DFT results

crystal & symmetry & system & theory & computed smallest direct gap [eV] \\
\hline
monoclinic In$_{2}$AlAs$_{2}$Sb & Cm, no. 8 & (0 1 0) surface plane, 4.3-Å-thick slab & DFT-HSE06 & 2.135 \\